Crystal & Case & Theory & Remark & Result \\
\hline
6-layer WS2 with stacking order AbA-CaC-AbA-BcB-AbA-BcB & stacking notation starts at the bottom, capitals mark anions & rev-vdW-DF2 & not checked against measurements; this method probably binds layers somewhat too strongly & areal binding energy per interlayer interface 22.57 meV/Å² \\
3-layer stack of α-In2Se3 (fourfold side down) in AbBcA CbBaC AbBcA stacking & stacking notation starts at the bottom, capitals mark anions & rev-vdW-DF2 & not checked against measurements; rough, as the gap is nearly or fully closed; sensitive to the choice of valence shells & areal binding energy per interlayer interface 17.67 meV/Å² \\
bilayer of GaSe-type GaInS2 (S-In-Ga-S from the bottom) on SnS2 sliding from AbC AbbA to AbC BccB stacking & stacking sequence read from the bottom up, capital letters denote anions, lattice-matched by strain & r2SCAN+rVV10 & not checked against measurements & interlayer binding energy (in AbC BccB stacking) 15.37 meV/Å²; sliding barrier out of AbC BccB stacking 16.42 meV per unit cell; sliding barrier per area (out of AbC BccB stacking) 1.399 meV/Å²; sliding barrier per unit cell out of AbC AbbA stacking 13.29 meV per unit cell \\
a 4-layer stack of MoSe2 in AbA BcB CbC AcA stacking & sites lettered from the bottom, anions in capitals & optB86b-vdW & not checked against measurements; sensitive to the choice of valence shells & areal binding energy per interlayer interface 25.10 meV/Å² \\
monolayer GaSe on a polar monolayer of CuBiP2Se6 & √3×√3 on 1×1 cells, rotated by 30°, the polar layer strained to fit, the polar layer's dipole towards GaSe, which lies on its side with the Cu & optB86b-vdW & not checked against measurements; sensitive to the choice of valence shells & interlayer BE 19.87 meV/Å²; van der Waals gap (distance between facing atomic planes) 3.170 Å \\
parallel bilayer of GaSe-type InS on ZrSe2 sliding from AbC AbbA to AbC BccB stacking & stacking sequence read from the bottom up, capital letters denote anions, lattice-matched by strain & rev-vdW-DF2 & not checked against measurements; sensitive to the choice of valence shells & interlayer binding energy (in AbC AbbA stacking) 17.98 meV/Å²; sliding barrier per unit cell out of AbC AbbA stacking 28.30 meV per unit cell; area-normalized sliding barrier for sliding away from AbC AbbA stacking 2.236 meV/Å²; sliding barrier out of AbC BccB stacking 6.79 meV per unit cell; peak interlayer shear stress (out of AbC AbbA stacking) 439 MPa \\
bilayer of GaSe-type Ga2SeTe (Se-Ga-Ga-Te from the bottom) on ZrSe2 sliding from AbC AbbA to AbC BccB stacking & stacking sequence read from the bottom up, capital letters denote anions, lattice-matched by strain & rev-vdW-DF2 & not checked against measurements; rough, as the gap is nearly or fully closed; sensitive to the choice of valence shells & interlayer binding energy (in AbC AbbA stacking) 17.96 meV/Å²; sliding barrier per unit cell out of AbC AbbA stacking 30.53 meV per unit cell; area-normalized sliding barrier for sliding away from AbC AbbA stacking 2.371 meV/Å²; sliding barrier out of AbC BccB stacking 5.83 meV per unit cell; peak interlayer shear stress (out of AbC AbbA stacking) 455 MPa \\
a parallel bilayer of BN sliding from Ab Bc to Ab Ca stacking & sites lettered from the bottom, anions in capitals & rev-vdW-DF2 & not checked against measurements; this method probably binds layers somewhat too strongly & interlayer BE 20.06 meV/Å²; potential energy barrier for sliding one layer over the other 4.18 meV per unit cell; sliding energy barrier per unit area 0.766 meV/Å² \\
4-layer GaSe with AbbA BccB CaaC AccA stacking & stacking notation starts at the bottom, capitals mark anions & r2SCAN+rVV10 & not checked against measurements & areal binding energy per interlayer interface 15.02 meV/Å²; ΔV (top vacuum − bottom vacuum) -35.7 mV; vertical electric polarisation P_2D (upwards taken as positive) -0.316 pC/m \\
van der Waals heterostructure of monolayer BN on polar monolayer Al2Se3 (α-In2Se3 structure) & √7×√7 on √3×√3 cells, rotated by 11°, the polar layer strained to fit, the polar layer's dipole away from BN, which lies on its sixfold side & optB86b-vdW & not checked against measurements; sensitive to the choice of valence shells & interlayer BE 18.42 meV/Å²; van der Waals gap (distance between facing atomic planes) 3.450 Å \\
bilayer of GaSe-type Ga2SSe (S-Ga-Ga-Se from the bottom) on GaSe-type Ga2SSe (Se-Ga-Ga-S from the bottom) sliding from AbbA BaaB to AbbA CbbC stacking & stacking notation starts at the bottom, capitals mark anions & rev-vdW-DF2 & not checked against measurements; sensitive to the choice of valence shells & interlayer binding energy (in AbbA CbbC stacking) 15.63 meV/Å²; sliding energy barrier out of the AbbA CbbC stacking 17.15 meV per unit cell; sliding barrier per area (out of AbbA CbbC stacking) 1.453 meV/Å²; sliding energy barrier per cell from AbbA BaaB stacking 13.13 meV per unit cell; peak interlayer shear stress (out of AbbA CbbC stacking) 345 MPa \\
AbA-BcB-AbA-CaC-AcA-stacked 5-layer WSe2 & stacking notation starts at the bottom, capitals mark anions & optB86b-vdW & not checked against measurements; sensitive to the choice of valence shells & areal binding energy per interlayer interface 24.98 meV/Å² \\